Calculated properties

formula & case & functional & remark & result \\
\hline
ZrO$_2$:(Lu,Nb) in the polar Pca2₁ phase, on 3.12% and 3.12% of cation sites respectively & relaxed lattice parameters and positions (zero stress), one Zr$_{30}$LuNbO$_{64}$ SQS, no configurational averaging & r2SCAN+rVV10 & - & effective coordination number of oxygen 3.4; mean bond distance of O to its bonded neighbours 2.142 Å \\
a-InGaZnO (In:Ga:Zn = 5:1:3) & O atom (bonded to 2 In, 1 Ga and 1 Zn; 3.87 Å from the defect) at interstitial H (charge +1; as a hydroxyl; nearest metals Zn at 2.3 Å, In at 2.6 Å, In at 2.7 Å, In at 2.7 Å and Zn at 3.0 Å) & HSE06 on r2SCAN geometries & such values missed their lab check; a learned potential made the glass & ¹⁷O NMR quadrupolar coupling parameter C_Q 1.14 MHz \\
InGaZnO$_4$ (amorphous, quench rate = 270 K/ps) & O atom (neighbours Ga at 1.91 Å (which has 4 O), Ga at 1.91 Å (3 O), Zn at 2.06 Å (4 O), In at 2.39 Å (6 O); 3.64 Å from the defect) at an O vacancy holding one H (charge 0; as H on metal; the missing O was bonded to 1 In, 1 Ga and 2 Zn; nearest metals Ga at 1.8 Å, Zn at 2.1 Å, In at 2.4 Å, Zn at 2.6 Å and Ga at 2.6 Å) & HSE06 on r2SCAN geometries & not checked against measurements; a learned potential made the glass; this form is never the stable one in HSE06 & one-third of the trace of the ¹⁷O hyperfine tensor -29.1 MHz; smallest-magnitude principal value of the ¹⁷O hyperfine tensor -19.4 MHz; oxygen-17 principal hyperfine parameter A of intermediate magnitude -19.5 MHz; largest-magnitude principal value of the ¹⁷O hyperfine tensor -48.5 MHz \\
Si(110), with one H on each top Si atom & aniline adsorbed, 1.25 nm² cell, gas at 10 Pa & transition-state theory on ωB97M-V//r2SCAN+rVV10 & not checked against measurements & lg θ$_{eq}$ for molecular adsorption at 250 °C, with no reactions considered -7.6 \\